Formula, Space group, System, Functional, Remark, Result
CH₂CH(a) → CH₂C(a) + H(a) on the Si-terminated (101̄2) face of TaSi₂, -, -, RPBE//rev-vdW-DF2, -, activation barrier relative to the adsorbed reactant 0.94 eV
epitaxial Al₀.₅Ga₀.₅N on GaN(0001) with no misfit strain relaxation, -, mean line of the regular Ga atoms inside the Al0.5Ga0.5N in a stack, HSE06 ΔSCF, one small model of the interface; the alloy is an ordered stand-in; includes this model's interface dipole, "Ga 2p binding energy relative to gas-phase GaCl₃ (solid referenced to the GaN valence band maximum, gas to the vacuum level) -10.94 eV"
alpha-cristobalite SiO₂ (101) surface carrying 4.9 × 10¹⁴ single silanols/cm², -, "band of the bend of OH bonded to Si (the highest in wavenumber of 3 such; one mode per cell) at the reacting site after the step O-H* + Si(nPr)(OMe)3 → O-Si(nPr)(OMe)2* + MeOH, 1.6 nm² per periodic cell", rev-vdW-DF2, such values missed their lab check in r2SCAN+rVV10; the product may have lower forms, harmonic frequency ω 1045 cm-1
Ni2Al3, P-3m1, off-center H on Ni's site, PBEsol, not checked against measurements, ΔEf relative to the most stable H site (Ni-rich limit set by E_f = 0 for a native defect) 1.04 eV; ΔEf relative to the most stable H site (Al-rich limit set by E_f = 0 for a native defect) 0.12 eV; relative formation energy of H (most stable site = 0) at chemical potentials midway between the two limits 0.58 eV
MoCl₅(g) + 5/4 Si₂H₆(g) = Mo(s) + 5/2 SiCl₂(g) + 15/4 H₂(g), -, -, CCSD(T) with measured sublimation enthalpies, -, enthalpy of reaction at 298 K -1.27 eV
clean Cu(111), -, "Al atom (bonded to Cl, and to 3 Cu of the surface) of intact adsorbed AlCl, θ = 1.14 nm⁻²", r2SCAN+rVV10, -, d(Al–Cl) 2.08 Å; min. Al-Cu bond length (to surface) 2.39 Å; Al-Cu bond length to surface (max) 2.40 Å; perpendicular height above the outermost heavy atom of the adsorbate-free substrate 1.9 Å
gaseous MoCpH(CO)2⁺, -, "doublet, cation of: dicarbonyl(cyclopentadienyl)hydridomolybdenum", r2SCAN-D4//ωB97X-D3(BJ), -, electronic energy of the S = 3/2 state relative to the S = 1/2 state 0.42 eV
wz-Al₀.₇₅Sc₀.₂₅N with a cation-site La concentration of 16.7%, -, "(0001) film, εxx = εyy = +2%, single SQS cell (Al₂₈Sc₁₂La₈N₄₈), lowest unconstrained switching pathway found, 48 f.u. switched", PBEsol, not checked against measurements, "transition-state energy for polarization switching, relative to the initial polar state 23.0 meV per formula unit"
gallium(III) arsenide (GaAs), No. 216, "Fe_Ga at the Ga core of the 90° Shockley partial dislocation, Burgers vector 1/6⟨112⟩, line along ⟨110⟩, glide plane (111), core structure: glide set, with the double-period reconstruction, one defect per 16.0 Å of line", r2SCAN, -, "shortest bond length of Fe at the dislocation core in the -1 charge state 2.45 Å; Löwdin atomic charge of Fe at the dislocation core (defect charge state -1) 0.96 e; local magnetic moment of Fe at the dislocation core, charge state -1 (Hirshfeld partitioning) 3.36 μ_B; core-centre distance of the minimum-energy site, charge -1 2.7 Å; excess Voronoi volume of its most stable site in the clean dislocation core, for charge state -1 6.9 %"
free pair of neutral lanthanum and tungsten atoms, -, "pair energy minus the sum of the isolated-atom energies, lowest state found", scalar-relativistic Hartree-Fock, "not checked against measurements; lacks spin-orbit coupling, which matters here", interaction potential at an internuclear distance of 1.8 Å 9.469 eV; interaction potential at an internuclear distance of 2 Å 3.886 eV; interaction potential at an internuclear distance of 2.2 Å 1.825 eV
amorphous oxide with a metal composition of In:Ga:Zn = 4:1:1, -, "In atom (bonded to 6 O; 3.80 Å from the defect) at an O vacancy (charge 0; the missing O was bonded to 2 In and 2 Ga; nearest metals Ga at 1.5 Å, Ga at 1.7 Å, In at 2.3 Å, In at 2.4 Å and Ga at 3.4 Å)", r2SCAN, "such values missed their lab check, which had only other elements; a learned potential made the glass; the structure isn't a minimum in HSE06", ¹¹⁵In NQCC (C_Q) -206 MHz; η (EFG) 0.48
amorphous oxide with a metal composition of In:Ga:Zn = 3:1:2, -, "O atom (bonded to 4 In at 2.14 to 2.22 Å), melt-quench model no. 7, without defects", HSE06 on r2SCAN geometries, such values missed their lab check; a learned potential made the glass, ¹⁷O quadrupolar coupling constant C_Q -2.21 MHz
the reaction Ru(C2H5)Cp(CO)2(g) + 16/3 O3(g) → Ru(s) + 9 CO2(g) + 5 H2(g), -, -, optB88-vdW//rev-vdW-DF2, "this method missed its lab check, putting depositions too far uphill", "electronic energy change of the reaction, ΔE -39.54 eV; ΔG at 200 °C with each gas at 1 bar -44.59 eV; ΔG at 300 °C with each gas at 1 bar -45.51 eV; ΔG at 400 °C with each gas at 1 bar -46.43 eV"
"C dangling bond (backed by three Si, a C adatom over a second-layer C) near the interface of nitrided SiO2 on the polar faces of 4H-SiC", -, "0.5 Å into the amorphous SiO2 from interface 1, the Si face, (0001), of 4H-SiC against nitrided SiO2, total charge +1, reaction: C-H + H in a bond of the channel → bare C + H2", HISS + transition-state theory with a kT/h prefactor, "one path at one site in one model; the bonds that change differ from those named; an end point may not be fully relaxed; more than one step, with one saddle converged; the same calculation in HSE06 missed its lab check", log10 of the ZPE-corrected forward rate constant in s⁻¹ at 125 °C -4.3; log10 of the ZPE-corrected forward rate constant in s⁻¹ at 400 °C 2.9
first intermediate in the aqueous cleavage of the Si-H bond of Si(OSiH3)3-H (a cluster model of silicon's native oxide) by OH⁻, -, "3 further explicit waters, etchant at 1 mol/L, associative path; at this point: adduct", B3LYP-D4/C-PCM, -, internuclear distance of the scissile Si–H bond to the leaving group 1.487 Å
TiSi2, Fddd, "0.2 at.% excess Si, with a the shortest axis and c the longest", PBEsol + transition-state theory with r2SCAN vibrations, the same calculation in r2SCAN missed its lab check on diffusion in compounds; leaves out a mechanism that could be faster; a lower path may exist, "local Arrhenius slope −kB ∂ln D/∂(1/T) at 300 °C for net-transport, non-tracer D of whole formula units along a 4.48 eV; log10 Da of whole formula units (Da in cm²/s, net transport along a, not tracer) at 100 °C -62.5; log10 Da of whole formula units (Da in cm²/s, net transport along a, not tracer) at 300 °C -41.4; log10 Da of whole formula units (Da in cm²/s, net transport along a, not tracer) at 400 °C -35.6"
gaseous RuH4, -, name: ruthenium tetrahydride, binary-encounter-Bethe (BEB) theory on Hartree-Fock orbitals with an ωB97M-V threshold, not checked against measurements; Hartree-Fock's electronic state may differ from DFT's, total EI cross section (10 eV) 0.276 Å²; total EI cross section (12 eV) 0.770 Å²; total EI cross section (15 eV) 2.14 Å²; total EI cross section (20 eV) 4.24 Å²; total EI cross section (30 eV) 6.70 Å²; total EI cross section (50 eV) 8.34 Å²
sapphire (aluminium oxide), -, "F_O-V_Al, charge 0, spin 1, about C1 symmetry, nucleus: Al with 6 O at 1.85 to 1.99 Å, 1.86 Å from the atom with the most spin", HSE06, the isotropic part lacks core polarization, isotropic hyperfine parameter a for ²⁷Al -9.95 MHz; b(²⁷Al) = (A∥ − A_iso)/2 0.70 MHz
m-hafnium dioxide, -, "Si_Hf-Oᵢ, charge +1, spin 1/2, about C1 symmetry, nucleus: Hf with 8 O at 2.03 to 2.68 Å, 2.68 Å from the atom with the most spin", HSE06, the isotropic part lacks core polarization, ¹⁷⁷Hf HFC principal value Aii (lowest in magnitude) -4.51 MHz; hafnium-177 hyperfine interaction tensor eigenvalue with the middle absolute value -4.80 MHz; principal component of A(¹⁷⁷Hf) with the largest absolute value -5.41 MHz
zircon-type hafnium orthosilicate, -, "V_Si, N↑ − N↓ equivalent to 1 μB at q = -1 and 2 μB at q = -2, higher-lying local minimum at q = -1", HISS, may be a broken-symmetry spin state; one charge is never the lowest (negative U); the spin is unsure, generalised configuration coordinate offset ΔQ between the -1 and -2 charge states 4.01 amu^½ Å; largest shift in atomic position between the relaxed -1 and -2 charge states 0.20 Å
single Sn-for-Rh substitution 0.5 Å deep in Si-terminated RhSi(011) (MnP prototype), -, "off-site relaxation of Sn, indices for a cell with b < a < c", rev-vdW-DF2, -, z(Sn) − z(top atoms of clean surface) 0.87 Å; off-center displacement of Sn 1.50 Å; r(Sn–nearest Rh) 2.74 Å; r(Sn–nearest Si) 2.78 Å; Sn Bader charge 0.47 e; max. host atom displacement 0.26 Å
"SrHfO₃ (perovskite, 8 f.u. cell, 4 Ca in place of Sr)", -, "single SQS, relaxed to zero stress", HSE06 on r2SCAN+rVV10 geometries, not checked against measurements; the perovskite cell's tilts and polarity may come from its cation order, formation energy relative to 0.5 perovskite SrHfO₃ + 0.5 perovskite CaHfO₃ 55.2 meV per formula unit
free pair of neutral beryllium and krypton atoms, -, "lowest electronic state found, positive when Kr carries the partial positive charge", scalar-relativistic r2SCAN, -, μ(R = 1.4 Å) 6.39 D; μ(R = 1.5 Å) 6.40 D; μ(R = 1.6 Å) 6.32 D; μ(R = 1.8 Å) 5.84 D; μ(R = 2 Å) 4.99 D; μ(R = 2.2 Å) 3.98 D
gas-phase reaction BMe3(NMe3) → BMe3 + NMe3, -, -, r2SCAN-D4//PBE0-D3(BJ), this method missed its lab check, enthalpy of bond dissociation at 298 K 63.8 kJ mol⁻¹